Calculated properties

O on N's site in a stack of amorphous ZrO2 between TiN(001) electrodes with 5.2 more O per nm², in the electrode's outer plane at interface 1, at a site bonded to 5 Ti, 8.6×10¹³ per cm² by r2SCAN (remark: one site in one model) -> shortest interatomic distance from the O atom to a bonded neighbor, Ti 2 Å, Bader partial charge of O -1.34 e